Simulation summary

According to HSE06 hybrid DFT, a gallium-for-hafnium substitution neighboring a tantalum-for-hafnium substitution (GaHf–TaHf) in ordered Hf<sub>0.5</sub>Zr<sub>0.5</sub>O<sub>2</sub> in Pc (polar orthorhombic phase, Hf and Zr in alternate (001) planes, charge -1, spin 1/2, about C1 symmetry, nucleus: Ta with 7 O at 1.98 to 2.33 Å, part of the defect and with the most spin) (remark: transition-metal guests' couplings missed their lab check; much of the isotropic part may be the PAW potential's error; the PAW potential made test molecules' isotropic parts too large; the orbital term is left out, and may be large; the isotropic part lacks core polarization; in a test radical the isotropic part was over 25% off the all-electron value) has an isotropic part a<sub>iso</sub> of the ¹⁸¹Ta hyperfine tensor of -468 MHz. According to HSE06 hybrid DFT, a magnesium-for-hafnium substitution neighboring a tantalum-for-hafnium substitution (MgHf–TaHf) in ferroelectric orthorhombic HfO<sub>2</sub> (charge -2, spin 1/2, about C1 symmetry, nucleus: Ta with 7 O at 1.94 to 2.40 Å, part of the defect and with the most spin) (remark: transition-metal guests' couplings missed their lab check; much of the isotropic part may be the PAW potential's error; the PAW potential made test molecules' isotropic parts too large; the electron may be partly the host's own; the orbital term is left out, and may be large; the isotropic part lacks core polarization; in a test radical the isotropic part was over 25% off the all-electron value) has an isotropic part a<sub>iso</sub> of the ¹⁸¹Ta hyperfine tensor of -435 MHz.